First-principles data

With DD-PBE0 on HSE06 geometries, we obtain for the silicon self-interstitial in β-trisilicon tetranitride (q = -1, S = 1/2, approximate Cs symmetry) a combined contribution of all nitrogen atoms to the net spin magnetisation of 0.29 electrons and a combined contribution of all silicon atoms to the net spin magnetisation of 0.71 electrons.
With DD-PBE0 on HSE06 geometries, we obtain for silicon-site zinc in Si2N2O (disilicon dinitride oxide) (No. 36) (-1 charge state, S = 1/2, symmetry close to C1) a combined contribution of all nitrogen atoms to the net spin magnetisation of 0.93 electrons, a combined contribution of all oxygen atoms to the net spin magnetisation of 0.04 electrons, a combined contribution of all silicon atoms to the net spin magnetisation of 0.01 electrons and a combined contribution of all zinc atoms to the net spin magnetisation of 0.01 electrons.